Compound & Symmetry & Case & Theory & Remark & Result \\
\hline
NbW2GeSi5 & Cm & neutral Ge-on-W antisite (next to 2 Ge and 8 Si), 27-atom cell, from the pure elements & TPSS & doubtful: it includes the strain energy of another functional's geometry & defect formation enthalpy ΔH$_f$ 4.2 eV \\
CoPdNi & P$\bar{3}$m1 & - & GGA-PBEsol & - & unit-cell edge length a 2.586 Å; c lattice constant 12.42 Å \\
Ga$_3$Se$_2$S & Cm & - & HSE06@PBE & - & computed widest band gap in the vicinity of the Fermi level 1.742 eV; computed HOMO-LUMO energy gap ΔE$_{HL}$ 1.742 eV \\
SnSi$_4$C$_3$Ge$_2$ & R3m & (11$\bar{2}$0)-oriented surface, film 5.3 angstroms in thickness & GGA-PBEsol & - & workfunction 4.5 eV \\